(11-20) trigonal HgZn₂Se₂Te surface (P3m1, trigonal), 8.4 Å thick / HISS / electron affinity 3.9 eV
(100) orthorhombic AgIn₂SbTe₂ surface (Cmc2₁, orthorhombic), 13.7 Å thick / r²SCAN / electron affinity 4.0 eV